| Formula | Space group | Case | Theory | Result |
|---|---|---|---|---|
| orthorhombic Ti2N2O | Cmc21 | uniaxial strain ∥ [001]: -1% | PBE | ΔE vs. the undeformed cell 0.508 meV atom⁻¹; axial stress under uniaxial loading (tensile positive) -0.923 GPa |
| cubic Ba4As3 | I-43d | -4.5% [001] uniaxial strain, lateral dimensions fixed | PET-OMat-S (machine-learned potential) | ΔE vs. the undeformed cell 14.03 meV atom⁻¹; axial stress under uniaxial loading (tensile positive) -2.964 GPa |
| monoclinic Ni3Sn4 | C2/m | uniaxial strain ∥ [001]: -1.5% | MACE-MPA-0 (machine-learned potential) | ΔE vs. the undeformed cell 1.466 meV atom⁻¹; axial stress under uniaxial loading (tensile positive) -1.747 GPa |
| monoclinic GaAl3As4 | P2/m | +2% (100) biaxial strain, out-of-plane dimension fixed | SevenNet-l3i5 (machine-learned potential) | ΔE vs. the undeformed cell 6.575 meV atom⁻¹; mean biaxial stress (tension positive) 2.674 GPa |